Computed values

[HSE06 on r2SCAN geometries] a-InGaZnO (In:Ga:Zn = 4:1:1), O atom (bonded to 2 In and 1 Ga; 2.84 Å from the defect) at interstitial H (charge -1; as a hydroxyl; nearest metals In at 2.4 Å, Zn at 2.6 Å, In at 2.8 Å, In at 2.8 Å and In at 3.1 Å) (remark: such values missed their lab check; a learned potential made the glass; metals trap two of the electrons, and in HSE06 such forms are almost never as stable as charge +1; includes a lasting rearrangement of the glass): nuclear quadrupole coupling constant C_Q of ¹⁷O = 5.90 MHz